Na2 Sb1 Sc1 Te4 (#10) was studied in DFT-PBEsol, where its formation energy from the elements equals -0.81 eV/atom.
Within DFT (r2SCAN), Ge1 Si1 Ta1 (#65) is found to have a formation energy from the elements of -0.24 eV/atom.